HgAuBi2As2 in Pm | PET-OMat-S (machine-learned potential) | formation energy 0.07 eV/atom